Simulation summary

Compound & System & Method & Remark & Solute binding energy relative to a substitutional site in bulk Mo, negative if bound [eV] \\
\hline
Bi at the Σ11 (332)[1-10] symmetric tilt grain boundary in bcc Mo & substituting on the most open Mo site, one solute atom per 0.93 nm² & r²SCAN & this method missed its lab check & -1.41 \\